Calculated properties

wurtzite GaN in P63mc, B on Ga's site, charge +1, C3v symmetry by HSE06 at r2SCAN's lattice → average distance between the defect B atom and 3 neighboring N atoms 1.531 angstrom